Relaxed structures from a DFT study of C on Sb's site in Al4Sb3As (P-43m)

They can include metastable forms and reference structures, such as a clean host or a free molecule. Learned potentials proposed many of the starting structures, and made any amorphous part.

A periodic cell (Al24As6CSb17, charge -1), relaxed in r2SCAN+rVV10:
48
Lattice="-6.0351 -6.0351 6.0351 -6.0351 6.0351 6.0351 -6.0351 0 -12.0703" pbc="T T T"
Al -7.48 -1.416 -10.622
Sb -8.953 0.108 -9.023
Al -7.174 1.834 -7.86
Al -10.565 -1.39 -7.469
As -6.057 0.145 -6.184
Sb -8.962 2.99 -6.117
Sb -9.14 -3.045 -5.959
As -12.049 -5.892 -5.897
As -12.083 -0.136 -5.906
Al -7.497 -1.362 -4.713
Al -10.582 1.424 -4.632
Al -4.601 1.472 -4.629
Al -10.928 -4.199 -4.216
Al -13.209 -1.817 -4.214
C -12.073 -3.009 -3.023
Sb -14.997 -0.118 -3.026
Sb -9.144 -0.12 -3.021
Sb -3.016 0.031 -3.023
Sb -12.072 3.003 -3.024
Sb -6.077 3.024 -3.007
Al -10.934 -1.816 -1.832
Al -4.591 -1.479 -1.491
Al -7.542 1.385 -1.472
Al -10.625 4.621 -1.462
Al -13.558 1.423 -1.41
Al -16.639 -1.361 -1.329
Sb -9.147 -2.989 -0.126
As -12.056 -0.134 -0.136
As -6.035 -0.011 -0.018
Sb -9.063 3.01 -0.009
Al -7.512 -1.485 1.382
Al -13.57 -1.392 1.425
Al -10.641 1.359 1.366
Al -4.574 1.448 1.458
Al -7.474 4.556 1.481
Sb -12.092 3.014 2.913
Sb -5.993 -3.009 2.999
Sb -9.051 -0.037 3.012
Sb -15.186 0.106 2.972
Sb -6.012 3.015 3.115
Al -7.465 -4.563 4.619
Al -10.59 -1.485 4.643
Al -13.533 1.446 4.568
Al -7.461 1.357 4.66
As -12.068 -0.01 6.04
Sb -9.043 3.006 6.033
Sb -8.959 -2.992 6.15
Al -10.564 1.386 7.499

A periodic cell (Al24As6CSb17, charge +1), relaxed in r2SCAN+rVV10 with forces of up to 0.23 eV/Å left:
48
Lattice="-6.0351 -6.0351 6.0351 -6.0351 6.0351 6.0351 -6.0351 0 -12.0703" pbc="T T T"
Al -7.585 -1.347 -10.463
Al -7.229 1.526 -8.093
Al -10.68 -1.49 -7.405
As -6.001 0.111 -6.245
Sb -8.8 2.853 -6.17
Sb -9.021 -3.014 -6.025
As -12.116 -0.196 -5.885
As -12.497 -5.303 -5.311
Al -7.396 -1.37 -4.753
Al -10.614 1.42 -4.698
Al -4.623 1.437 -4.607
Al -13.296 -2.055 -4.466
Al -10.576 -4.231 -4.242
C -12.448 -3.751 -3.76
Sb -6.03 -2.944 -3.061
Sb -14.821 -0.129 -3.12
Sb -9.02 0.013 -3.119
Sb -12.012 3.047 -3.08
Sb -3.024 0.034 -2.978
Al -16.245 -1.834 -1.816
Al -7.473 1.448 -1.45
Al -13.47 1.465 -1.479
Al -10.566 4.583 -1.465
Al -4.57 -1.462 -1.436
Al -10.347 -1.152 -1.2
Sb -9.046 -3.048 0.011
As -6.07 -0.047 -0.017
As -12.055 0.069 0.034
Sb -9.006 3.041 0.01
Al -13.538 -1.429 1.402
Al -4.656 1.399 1.428
Al -7.44 -1.492 1.493
Al -10.556 1.501 1.5
Al -7.476 4.643 1.479
Sb -12.09 -2.992 2.995
Sb -15.068 0.038 3.017
Sb -9.028 -0.018 3.046
Sb -6.003 -3.11 3.068
Sb -3.184 0 3.12
Sb -6.134 2.946 3.058
Al -10.71 -1.368 4.577
Al -13.479 1.482 4.553
Al -7.631 -4.436 4.696
Al -7.485 1.332 4.739
Sb -9.245 -2.917 6.069
As -12.068 0.071 6.062
Sb -9.007 3.052 6.082
Al -10.519 1.392 7.519

A periodic cell (Al48As12CSb35, charge -1), relaxed in r2SCAN+rVV10:
96
Lattice="6.0351 12.0703 6.0351 6.0351 6.0351 -12.0703 -6.0351 12.0703 -6.0351" pbc="T T T"
Al 1.141 19.949 -16.283
Sb 0.004 15.127 -15.087
Sb 2.917 18.234 -15.105
Al 4.626 13.468 -13.452
Al 1.461 16.705 -13.51
Al 4.562 19.568 -13.512
Al 4.52 25.547 -13.525
As -0.009 18.249 -12.198
Sb 2.925 21.171 -12.181
As 0.008 12.083 -12.059
Sb -2.998 15.115 -12.073
Sb 3.029 15.1 -12.071
As 6.026 24.151 -12.071
Sb 3.116 9.102 -11.961
As 6.05 6.178 -11.938
As 6.022 11.964 -11.95
Al -1.405 16.744 -10.697
Al 1.457 19.577 -10.667
Al 4.538 22.695 -10.67
Al 1.5 13.488 -10.598
Al 4.601 16.674 -10.623
Al 7.475 25.601 -10.606
Al 4.897 10.269 -10.245
C 6.037 9.072 -9.054
Sb 3.116 11.985 -9.075
Sb -0.013 15.104 -9.06
Sb 6.039 15.092 -9.057
Sb 3.015 18.132 -9.069
Sb 6.042 21.16 -9.054
Sb 3.013 24.157 -9.066
Sb 3.124 6.166 -9.034
Sb 0.026 9.077 -9.045
Sb 8.953 11.981 -9.032
Sb -3.04 12.086 -9.03
Al 4.899 7.878 -7.86
Al 7.178 10.268 -7.865
Al 1.471 10.665 -7.461
Al 4.589 13.503 -7.487
Al 1.445 16.682 -7.489
Al 7.48 16.673 -7.492
Al 4.588 19.577 -7.49
Al 1.445 22.71 -7.49
Al 4.6 25.606 -7.493
Al -1.513 13.561 -7.432
Al 10.62 19.575 -7.439
Al 7.538 22.701 -7.431
As 6.06 11.962 -6.173
As 0.022 6.056 -6.056
Sb 3.119 9.051 -6.146
Sb -3.031 9.078 -6.022
As -0.015 12.098 -6.023
Sb 3.024 15.104 -6.048
Sb 9.051 15.105 -6.038
As 0.003 18.141 -6.03
As 6.04 18.131 -6.04
Sb 3.022 21.153 -6.029
Sb -3.117 15.093 -5.928
Al 7.472 13.456 -4.681
Al 1.505 7.523 -4.646
Al 4.591 10.648 -4.636
Al -1.509 10.69 -4.558
Al 1.444 13.551 -4.582
Al -1.472 16.697 -4.601
Al 4.599 16.673 -4.594
Al 10.615 16.705 -4.59
Al 1.444 19.599 -4.564
Al 7.514 19.566 -4.596
Al 4.592 22.714 -4.563
Sb 6.1 15.103 -3.062
Sb 0.001 3.042 -2.994
Sb -2.998 6.048 -3.008
Sb 3.033 6.054 -3.032
Sb -0.007 9.061 -3.026
Sb 6.042 9.081 -3.046
Sb 3.037 12.095 -3.033
Sb -0.018 15.116 -3.019
Sb 3.026 18.129 -3.02
Sb -0.027 21.147 -2.963
Al 4.598 7.518 -1.464
Al 1.458 10.639 -1.461
Al 4.616 13.559 -1.469
Al 1.445 16.678 -1.455
Al 7.559 16.721 -1.481
Al 1.462 4.618 -1.421
Al 4.592 19.589 -1.449
Al 1.406 22.774 -1.357
Sb 3.017 9.065 0.005
As 0.009 12.093 -0.009
As 6.043 12.098 0.001
Sb 3.031 15.114 -0.01
Al 1.453 7.465 1.444
Al 1.456 13.542 1.446
Al 4.611 16.678 1.446
Al 4.59 10.642 1.454
Al 7.485 13.554 1.458
Sb 3.027 12.101 3.027

A periodic cell (Al24As6CSb17, charge -1), relaxed in HSE06:
48
Lattice="-6.0351 -6.0351 6.0351 -6.0351 6.0351 6.0351 -6.0351 0 -12.0703" pbc="T T T"
Al -7.486 -1.42 -10.615
Sb -8.957 0.108 -9.027
Al -7.178 1.836 -7.863
Al -10.565 -1.397 -7.478
As -6.048 0.137 -6.178
Sb -8.966 2.999 -6.117
Sb -9.137 -3.035 -5.963
As -12.056 -5.901 -5.904
As -12.076 -0.128 -5.914
Al -7.497 -1.368 -4.703
Al -10.578 1.431 -4.628
Al -4.597 1.473 -4.623
Al -10.924 -4.199 -4.217
Al -13.212 -1.818 -4.21
C -12.071 -3.009 -3.022
Sb -14.999 -0.111 -3.018
Sb -9.141 -0.112 -3.027
Sb -3.017 0.028 -3.022
Sb -12.071 3.007 -3.023
Sb -6.072 3.022 -3.004
Al -10.928 -1.817 -1.834
Al -4.587 -1.481 -1.493
Al -7.544 1.389 -1.475
Al -10.618 4.615 -1.465
Al -13.562 1.431 -1.415
Al -16.641 -1.368 -1.342
Sb -9.144 -2.998 -0.123
As -12.064 -0.127 -0.129
As -6.037 -0.013 -0.017
Sb -9.061 3.008 -0.009
Al -7.518 -1.486 1.386
Al -13.573 -1.397 1.433
Al -10.637 1.365 1.372
Al -4.572 1.448 1.461
Al -7.481 4.554 1.483
Sb -12.087 3.013 2.92
Sb -5.997 -3.013 2.994
Sb -9.052 -0.035 3.012
Sb -15.181 0.106 2.981
Sb -6.018 3.013 3.106
Al -7.471 -4.563 4.613
Al -10.585 -1.487 4.638
Al -13.532 1.448 4.565
Al -7.467 1.363 4.654
As -12.066 -0.013 6.042
Sb -9.043 3.006 6.034
Sb -8.961 -2.999 6.148
Al -10.56 1.39 7.501

A periodic cell (Al24As6CSb17, net moment 1 μB), relaxed in HSE06:
48
Lattice="-6.0351 -6.0351 6.0351 -6.0351 6.0351 6.0351 -6.0351 0 -12.0703" pbc="T T T"
Al -7.484 -1.42 -10.612
Sb -8.954 0.108 -9.022
Al -7.172 1.841 -7.865
Al -10.563 -1.374 -7.466
As -6.047 0.137 -6.189
Sb -8.973 2.982 -6.126
Sb -9.131 -3.051 -5.956
As -12.057 -5.898 -5.893
As -12.08 -0.135 -5.902
Al -7.488 -1.346 -4.709
Al -10.585 1.429 -4.623
Al -4.596 1.475 -4.631
Al -10.929 -4.196 -4.214
Al -13.213 -1.818 -4.205
C -12.07 -3.008 -3.023
Sb -14.999 -0.115 -3.015
Sb -9.139 -0.118 -3.03
Sb -3.018 0.033 -3.022
Sb -12.07 2.999 -3.023
Sb -6.087 3.016 -3.023
Al -10.926 -1.817 -1.839
Al -4.584 -1.474 -1.491
Al -7.542 1.385 -1.473
Al -10.619 4.613 -1.468
Al -13.554 1.429 -1.42
Al -16.65 -1.344 -1.336
Sb -9.138 -2.995 -0.12
As -12.059 -0.134 -0.143
As -6.034 -0.014 -0.017
Sb -9.059 3.001 -0.007
Al -7.512 -1.483 1.385
Al -13.575 -1.372 1.421
Al -10.635 1.354 1.365
Al -4.574 1.452 1.46
Al -7.485 4.563 1.482
Sb -12.088 3.002 2.909
Sb -5.984 -3.017 3.011
Sb -9.053 -0.042 3.012
Sb -15.185 0.105 2.976
Sb -6.015 3.004 3.119
Al -7.472 -4.56 4.621
Al -10.592 -1.483 4.64
Al -13.532 1.45 4.567
Al -7.47 1.354 4.66
As -12.071 -0.013 6.042
Sb -9.045 3.001 6.034
Sb -8.968 -2.996 6.144
Al -10.562 1.386 7.501

A periodic cell (Al24As6CSb17, charge +1), relaxed in HSE06:
48
Lattice="-6.0351 -6.0351 6.0351 -6.0351 6.0351 6.0351 -6.0351 0 -12.0703" pbc="T T T"
Al -7.592 -1.351 -10.452
Al -7.243 1.52 -8.101
Al -10.68 -1.492 -7.401
As -6.005 0.121 -6.24
Sb -8.793 2.841 -6.161
Sb -9.023 -3.012 -6.015
As -12.12 -0.193 -5.881
As -12.51 -5.304 -5.311
Al -7.394 -1.376 -4.75
Al -10.615 1.424 -4.698
Al -4.619 1.437 -4.599
Al -13.307 -2.063 -4.474
Al -10.584 -4.236 -4.247
C -12.452 -3.752 -3.758
Sb -6.028 -2.95 -3.065
Sb -14.818 -0.123 -3.137
Sb -9.009 0.023 -3.129
Sb -12.015 3.044 -3.079
Sb -3.02 0.034 -2.969
Al -16.213 -1.867 -1.845
Al -13.477 1.469 -1.48
Al -7.476 1.451 -1.45
Al -10.573 4.585 -1.463
Al -4.57 -1.467 -1.438
Al -10.309 -1.119 -1.174
Sb -9.041 -3.053 0.015
As -6.067 -0.044 -0.017
As -12.059 0.072 0.039
Sb -9.008 3.041 0.006
Al -13.544 -1.432 1.409
Al -4.652 1.404 1.428
Al -7.443 -1.491 1.491
Al -10.549 1.501 1.5
Al -7.484 4.635 1.482
Sb -12.094 -2.995 2.996
Sb -15.071 0.042 3.024
Sb -9.023 -0.016 3.045
Sb -6.004 -3.102 3.064
Sb -3.194 -0.002 3.118
Sb -6.134 2.942 3.052
Al -10.707 -1.371 4.57
Al -13.474 1.482 4.553
Al -7.635 -4.423 4.692
Al -7.487 1.337 4.738
Sb -9.25 -2.917 6.064
As -12.069 0.061 6.064
Sb -9.003 3.055 6.083
Al -10.52 1.4 7.514

A periodic cell (Al24As6CSb17, charge -1), relaxed in DD-RSH-CAM:
48
Lattice="-6.0351 -6.0351 6.0351 -6.0351 6.0351 6.0351 -6.0351 0 -12.0703" pbc="T T T"
Al -7.481 -1.419 -10.617
Sb -8.953 0.108 -9.023
Al -7.177 1.836 -7.864
Al -10.564 -1.393 -7.473
As -6.057 0.145 -6.186
Sb -8.964 2.99 -6.12
Sb -9.141 -3.045 -5.961
As -12.049 -5.893 -5.897
As -12.083 -0.136 -5.906
Al -7.5 -1.363 -4.711
Al -10.578 1.426 -4.629
Al -4.602 1.475 -4.626
Al -10.925 -4.197 -4.214
Al -13.21 -1.819 -4.209
C -12.071 -3.01 -3.021
Sb -14.997 -0.119 -3.026
Sb -9.143 -0.119 -3.019
Sb -3.017 0.032 -3.025
Sb -12.07 3.002 -3.021
Sb -6.077 3.027 -3.007
Al -10.929 -1.819 -1.834
Al -4.588 -1.48 -1.493
Al -7.542 1.387 -1.475
Al -10.62 4.618 -1.463
Al -13.561 1.425 -1.414
Al -16.638 -1.363 -1.334
Sb -9.147 -2.992 -0.126
As -12.056 -0.135 -0.138
As -6.035 -0.011 -0.016
Sb -9.063 3.007 -0.009
Al -7.516 -1.488 1.383
Al -13.574 -1.393 1.427
Al -10.641 1.361 1.369
Al -4.571 1.449 1.461
Al -7.479 4.553 1.483
Sb -12.092 3.017 2.914
Sb -5.995 -3.01 2.996
Sb -9.052 -0.036 3.01
Sb -15.184 0.108 2.974
Sb -6.014 3.015 3.113
Al -7.468 -4.562 4.617
Al -10.586 -1.486 4.641
Al -13.533 1.449 4.565
Al -7.464 1.359 4.658
As -12.068 -0.011 6.042
Sb -9.042 3.007 6.035
Sb -8.957 -2.991 6.152
Al -10.561 1.388 7.503

A periodic cell (Al24As6CSb17, net moment 1 μB), relaxed in DD-RSH-CAM:
48
Lattice="-6.0351 -6.0351 6.0351 -6.0351 6.0351 6.0351 -6.0351 0 -12.0703" pbc="T T T"
Al -7.479 -1.419 -10.615
Sb -8.95 0.109 -9.02
Al -7.173 1.841 -7.865
Al -10.561 -1.37 -7.461
As -6.051 0.144 -6.195
Sb -8.97 2.977 -6.128
Sb -9.133 -3.057 -5.954
As -12.051 -5.892 -5.888
As -12.087 -0.142 -5.896
Al -7.49 -1.34 -4.715
Al -10.586 1.424 -4.626
Al -4.601 1.477 -4.632
Al -10.93 -4.194 -4.214
Al -13.211 -1.819 -4.205
C -12.07 -3.009 -3.021
Sb -14.997 -0.123 -3.024
Sb -9.142 -0.125 -3.02
Sb -3.017 0.035 -3.024
Sb -12.07 2.994 -3.021
Sb -6.093 3.022 -3.025
Al -10.928 -1.82 -1.838
Al -4.587 -1.474 -1.493
Al -7.54 1.384 -1.473
Al -10.62 4.616 -1.466
Al -13.554 1.424 -1.417
Al -16.647 -1.341 -1.33
Sb -9.141 -2.989 -0.123
As -12.052 -0.14 -0.149
As -6.032 -0.013 -0.015
Sb -9.061 2.998 -0.007
Al -7.509 -1.486 1.384
Al -13.576 -1.368 1.415
Al -10.641 1.352 1.364
Al -4.574 1.454 1.458
Al -7.482 4.56 1.482
Sb -12.096 3.006 2.903
Sb -5.979 -3.014 3.015
Sb -9.052 -0.043 3.01
Sb -15.189 0.109 2.97
Sb -6.011 3.005 3.124
Al -7.469 -4.559 4.624
Al -10.594 -1.483 4.642
Al -13.532 1.451 4.568
Al -7.466 1.35 4.663
As -12.072 -0.013 6.042
Sb -9.044 3.001 6.033
Sb -8.965 -2.988 6.148
Al -10.562 1.386 7.501

A periodic cell (Al24As6CSb17, charge +1), relaxed in DD-RSH-CAM:
48
Lattice="-6.0351 -6.0351 6.0351 -6.0351 6.0351 6.0351 -6.0351 0 -12.0703" pbc="T T T"
Al -7.588 -1.348 -10.456
Al -7.239 1.522 -8.102
Al -10.683 -1.492 -7.399
As -6.005 0.124 -6.243
Sb -8.792 2.839 -6.163
Sb -9.022 -3.013 -6.017
As -12.121 -0.195 -5.877
As -12.508 -5.301 -5.308
Al -7.394 -1.373 -4.755
Al -10.616 1.424 -4.7
Al -4.621 1.436 -4.6
Al -13.303 -2.063 -4.471
Al -10.579 -4.233 -4.243
C -12.446 -3.749 -3.755
Sb -6.031 -2.947 -3.067
Sb -14.816 -0.124 -3.137
Sb -9.011 0.021 -3.132
Sb -12.015 3.044 -3.081
Sb -3.021 0.034 -2.97
Al -16.221 -1.857 -1.835
Al -7.476 1.448 -1.451
Al -13.476 1.468 -1.48
Al -10.574 4.584 -1.461
Al -4.57 -1.468 -1.437
Al -10.319 -1.128 -1.183
Sb -9.044 -3.054 0.013
As -6.067 -0.044 -0.017
As -12.06 0.071 0.038
Sb -9.008 3.04 0.007
Al -13.545 -1.431 1.406
Al -4.652 1.404 1.428
Al -7.442 -1.493 1.489
Al -10.551 1.5 1.499
Al -7.483 4.637 1.482
Sb -12.095 -2.994 2.995
Sb -15.072 0.04 3.025
Sb -9.021 -0.017 3.044
Sb -6.003 -3.105 3.064
Sb -3.192 -0.002 3.12
Sb -6.136 2.942 3.056
Al -10.708 -1.368 4.57
Al -13.474 1.482 4.553
Al -7.632 -4.427 4.694
Al -7.487 1.335 4.742
Sb -9.248 -2.914 6.064
As -12.069 0.063 6.065
Sb -9.002 3.056 6.083
Al -10.518 1.398 7.513
